[SCAN] BaSrCdB2O6 (No. 8) (remark: doubtful: it includes the strain energy of another functional's geometry): energy of mixing from Ba2CdB2O6 and Sr2CdB2O6 in the C2/m structure = 8.411 meV/atom